Computed values

* K3Cu2O4 [Cmcm]: PBEsol+DMFT largest lasting moment of a d shell in the paramagnet 0.760 μB, largest instantaneous moment of a d shell 0.905 μB
* NiCuC4N4, two-dimensional structure: PBEsol+DMFT largest lasting moment of a d shell in the paramagnet 0.666 μB, largest instantaneous moment of a d shell 0.854 μB
* CrPd6Ga [P4/mmm]: PBEsol+DMFT largest lasting moment of a d shell in the paramagnet 4.011 μB, largest instantaneous moment of a d shell 4.157 μB
* ScFe6Ga6 [C2/m]: PBEsol+DMFT largest lasting moment of a d shell in the paramagnet 1.511 μB, largest instantaneous moment of a d shell 2.189 μB